Compound; Symmetry; Functional; Eg^dir − Eg (HSE06+SOC) [eV]
cubic Na2InSb; Fm-3m, No. 225; HSE06 with spin-orbit coupling; 0.00
PtBr4; I41/a; HSE06 with spin-orbit coupling; 0.00